Computed values

Calculations on AgNbSe2 (space group P63/mmc) with r2SCAN yield an absorption of a small sphere in water (400 to 700 nm) of 9.4 μm²/μm³ and an absorption of a small sphere in water (700 to 1350 nm) of 4.7 μm²/μm³.
With r2SCAN, we obtain for the Sr-Ca-Zn compound SrCaZn4 (space group F-43m, No. 216) an absorption of a small sphere in water (400 to 700 nm) of 28 μm²/μm³ and an absorption of a small sphere in water (700 to 1350 nm) of 2.7 μm²/μm³.
Calculations on the Mg-Pd-Al compound MgPd8Al2 (space group Immm, No. 71) with r2SCAN yield an absorption of a small sphere in water (400 to 700 nm) of 17 μm²/μm³ and an absorption of a small sphere in water (700 to 1350 nm) of 5.1 μm²/μm³.
Calculations on the Sc-Fe-Ga compound ScFeGa (space group Imma, No. 74) with r2SCAN yield an absorption of a small sphere in water (400 to 700 nm) of 19 μm²/μm³ and an absorption of a small sphere in water (700 to 1350 nm) of 5.9 μm²/μm³.